scalar-relativistic r2SCAN predicts that a free pair of neutral molybdenum and thallium atoms (lowest-lying state found, unrestricted orbitals) has a ⟨S²⟩(R = 0.4 Å) of 3.76, a ⟨S²⟩(R = 0.45 Å) of 8.75, a ⟨S²⟩(R = 0.5 Å) of 0.76, a ⟨S²⟩(R = 0.6 Å) of 0.77, a ⟨S²⟩(R = 0.7 Å) of 0.76 and a ⟨S²⟩(R = 0.8 Å) of 0.77.

scalar-relativistic r2SCAN gives a free pair of neutral fluorine and iridium atoms (lowest-lying state found, unrestricted orbitals) a ⟨S²⟩(R = 0.2 Å) of 0.00, a ⟨S²⟩(R = 0.25 Å) of 0.00, a ⟨S²⟩(R = 0.3 Å) of 2.01, a ⟨S²⟩(R = 0.35 Å) of 2.01, a ⟨S²⟩(R = 0.4 Å) of 2.01 and a ⟨S²⟩(R = 0.45 Å) of 2.01.

scalar-relativistic r2SCAN predicts that an isolated pair of neutral Mo and W atoms (lowest electronic state found, spin-unrestricted) has a ⟨S²⟩(R = 0.8 Å) of 0.78, a ⟨S²⟩(R = 0.9 Å) of 0.49, a ⟨S²⟩(R = 1 Å) of 0.40, a ⟨S²⟩(R = 1.1 Å) of 0.41, a ⟨S²⟩(R = 1.2 Å) of 0.42 and a ⟨S²⟩(R = 1.3 Å) of 0.39.

scalar-relativistic r2SCAN predicts that a free pair of neutral manganese and barium atoms (lowest-lying state found, unrestricted orbitals) has a ⟨S²⟩(R = 0.3 Å) of 0.75, a ⟨S²⟩(R = 0.35 Å) of 3.76, a ⟨S²⟩(R = 0.4 Å) of 1.76, a ⟨S²⟩(R = 0.45 Å) of 0.75, a ⟨S²⟩(R = 0.5 Å) of 0.76 and a ⟨S²⟩(R = 0.6 Å) of 0.76.

scalar-relativistic r2SCAN predicts that a free pair of neutral fluorine and neon atoms (lowest-lying state found, unrestricted orbitals) has a ⟨S²⟩(R = 0.3 Å) of 8.75, a ⟨S²⟩(R = 0.35 Å) of 8.75, a ⟨S²⟩(R = 0.4 Å) of 3.77, a ⟨S²⟩(R = 0.45 Å) of 0.87, a ⟨S²⟩(R = 0.5 Å) of 0.75 and a ⟨S²⟩(R = 0.6 Å) of 0.75.

scalar-relativistic r2SCAN predicts that a free pair of neutral silver and mercury atoms (lowest-lying state found, unrestricted orbitals) has a ⟨S²⟩(R = 0.9 Å) of 0.75, a ⟨S²⟩(R = 1 Å) of 3.77, a ⟨S²⟩(R = 1.1 Å) of 3.77, a ⟨S²⟩(R = 1.2 Å) of 3.76, a ⟨S²⟩(R = 1.3 Å) of 0.76 and a ⟨S²⟩(R = 1.4 Å) of 0.76.

scalar-relativistic r2SCAN predicts that a free pair of neutral hafnium and iridium atoms (lowest-lying state found, unrestricted orbitals) has a ⟨S²⟩(R = 1 Å) of 0.86, a ⟨S²⟩(R = 1.1 Å) of 0.81, a ⟨S²⟩(R = 1.2 Å) of 0.79, a ⟨S²⟩(R = 1.3 Å) of 0.75, a ⟨S²⟩(R = 1.4 Å) of 0.75 and a ⟨S²⟩(R = 1.5 Å) of 0.76.

scalar-relativistic r2SCAN predicts that a free pair of neutral scandium and technetium atoms (lowest-lying state found, unrestricted orbitals) has a ⟨S²⟩(R = 1.2 Å) of 0.00, a ⟨S²⟩(R = 1.3 Å) of 0.00, a ⟨S²⟩(R = 1.4 Å) of 0.00, a ⟨S²⟩(R = 1.5 Å) of 0.00, a ⟨S²⟩(R = 1.6 Å) of 2.01 and a ⟨S²⟩(R = 1.8 Å) of 2.02.

scalar-relativistic r2SCAN gives a single gas-phase pair of neutral Rb atoms (lowest-lying state found, unrestricted orbitals) a ⟨S²⟩(R = 0.3 Å) of 2.00, a ⟨S²⟩(R = 0.35 Å) of 2.00, a ⟨S²⟩(R = 0.4 Å) of 2.00, a ⟨S²⟩(R = 0.45 Å) of 2.00, a ⟨S²⟩(R = 0.5 Å) of 0.00 and a ⟨S²⟩(R = 0.6 Å) of 0.00.

scalar-relativistic r2SCAN gives a free pair of neutral aluminum and niobium atoms (lowest-lying state found, unrestricted orbitals) a ⟨S²⟩(R = 1.8 Å) of 2.05, a ⟨S²⟩(R = 2 Å) of 12.01, a ⟨S²⟩(R = 2.2 Å) of 12.01 and a ⟨S²⟩(R = 2.4 Å) of 12.01.

scalar-relativistic r2SCAN predicts that a single gas-phase pair of neutral Kr atoms (lowest-lying state found, unrestricted orbitals) has a ⟨S²⟩(R = 1.3 Å) of 0.00, a ⟨S²⟩(R = 1.4 Å) of 0.00, a ⟨S²⟩(R = 1.5 Å) of 2.00, a ⟨S²⟩(R = 1.6 Å) of 0.00, a ⟨S²⟩(R = 1.8 Å) of 0.00 and a ⟨S²⟩(R = 2 Å) of 0.00.

scalar-relativistic r2SCAN gives a free pair of neutral molybdenum and antimony atoms (lowest-lying state found, unrestricted orbitals) a ⟨S²⟩(R = 1.4 Å) of 1.11, a ⟨S²⟩(R = 1.5 Å) of 3.77, a ⟨S²⟩(R = 1.6 Å) of 3.79, a ⟨S²⟩(R = 1.8 Å) of 3.82, a ⟨S²⟩(R = 2 Å) of 3.92 and a ⟨S²⟩(R = 2.2 Å) of 4.22.

scalar-relativistic r2SCAN gives a free pair of neutral vanadium and rubidium atoms (lowest-lying state found, unrestricted orbitals) a ⟨S²⟩(R = 1.2 Å) of 6.01, a ⟨S²⟩(R = 1.3 Å) of 6.01, a ⟨S²⟩(R = 1.4 Å) of 6.02, a ⟨S²⟩(R = 1.5 Å) of 6.03, a ⟨S²⟩(R = 1.6 Å) of 6.05 and a ⟨S²⟩(R = 1.8 Å) of 6.12.

scalar-relativistic r2SCAN gives a free pair of neutral palladium and lead atoms (lowest-lying state found, unrestricted orbitals) a ⟨S²⟩(R = 0.9 Å) of 2.01, a ⟨S²⟩(R = 1 Å) of 2.01, a ⟨S²⟩(R = 1.1 Å) of 2.01, a ⟨S²⟩(R = 1.2 Å) of 2.01, a ⟨S²⟩(R = 1.3 Å) of 2.07 and a ⟨S²⟩(R = 1.4 Å) of 2.07.

scalar-relativistic r2SCAN gives a free pair of neutral manganese and lanthanum atoms (lowest-lying state found, unrestricted orbitals) a ⟨S²⟩(R = 0.3 Å) of 2.01, a ⟨S²⟩(R = 0.35 Å) of 2.00, a ⟨S²⟩(R = 0.4 Å) of 1.00, a ⟨S²⟩(R = 0.45 Å) of 1.00, a ⟨S²⟩(R = 0.5 Å) of 2.01 and a ⟨S²⟩(R = 0.6 Å) of 2.01.

scalar-relativistic r2SCAN gives an isolated pair of neutral O and W atoms (lowest electronic state found, spin-unrestricted) a ⟨S²⟩(R = 0.5 Å) of 0.00, a ⟨S²⟩(R = 0.6 Å) of 0.00, a ⟨S²⟩(R = 0.7 Å) of 0.00, a ⟨S²⟩(R = 0.8 Å) of 2.00, a ⟨S²⟩(R = 0.9 Å) of 2.00 and a ⟨S²⟩(R = 1 Å) of 1.00.